Calculated properties

5-layer stack of WS2 in AbA CaC AbA BaB AcA stacking, stacking written from the bottom layer up, anion sites capitalized by r2SCAN+rVV10 (remark: not checked against measurements) → atom-averaged electrostatic potential of layer 5 minus that of layer 4 (counting from the bottom) -60.4 mV, 2D electron density gained by layer 5 from layer 4 beneath it 1.70 ×10¹² cm⁻²
a 5-layer stack of MoS2 in AbA BcB AbA CaC AbA stacking, sites lettered from the bottom, anions in capitals by r2SCAN+rVV10 (remark: not checked against measurements) → atom-averaged electrostatic potential of layer 5 minus that of layer 4 (counting from the bottom) -61.7 mV, 2D electron density gained by layer 5 from layer 4 beneath it 1.81 ×10¹² cm⁻²